Computed values

* PtZnAg2 (P4mm): r2SCAN meta-GGA (ρλ)_ab 10.61 10⁻¹⁶ Ω m², bulk resistivity × MFP, c direction 11.03 10⁻¹⁶ Ω m²
* Cd₆S₅Se (#21): DFT (PBEsol) compression modulus 60 GPa
* Y-Ru-Zn compound YRuZn₂ (#139): DFT (PBEsol) ρ(300 K) 15 micro-ohm cm
* lanthanum nickel aluminum germanide (LaNiAl₄Ge₂) (#166), under biaxial strain of -2% in the (0001) plane: r2SCAN meta-GGA frequency of the lowest Γ-point optical mode (negative values denote imaginary frequencies) 89.59 cm-1